| crystal | system | theory | remark | harmonic normal-mode frequency [1/cm] |
|---|---|---|---|---|
| α-cristobalite SiO2(101) with 4.9 single silanols per nm² | band of the bend of CH bonded to two C and Ru (the lower in wavenumber of 2 such; one mode per cell) at the reacting site after the step O-H* + Ru(EtCp)(dmpd) → O-Ru(dmpd)* + EtCpH (dmpd = 2,4-dimethylpentadienyl), 1.6 nm² cell | rev-vdW-DF2 | such values missed their lab check in r2SCAN+rVV10; the product may have lower forms | 903 |